r2SCAN+U run on mangangordonite (MnAl2(PO4)2(OH)2·8H2O), (1 0 -3) face, terminated by 2 O, with O2H6 beneath, from the bulk band edges finished: electron affinity (EA) = 1.99 eV
RPA+ on r2SCAN's orbitals run on zinc-blende gallium phosphide, Ru interstitial migration, charge state 0, unpaired electrons: 2 finished: energy barrier for migration in three dimensions = 0.93 eV
r²SCAN run on tetragonal U4Al7Si5 (1 1 2) [No. 139], U4Al7Si5-terminated, with U4Al7Si5 beneath finished: surface relaxation Δz of the outer U atoms (relative to the slab center, outward positive) = -0.04 Å, surface relaxation Δz of the outer Si atoms (relative to the slab center, outward positive) = -0.21 Å
r2SCAN+U run on clinopyroxene CaMnSi2O6 (0 1 0), terminated by 2 O, with Ca beneath finished: surface relaxation Δz of the outer O atoms (relative to the slab center, outward positive) = -0.04 Å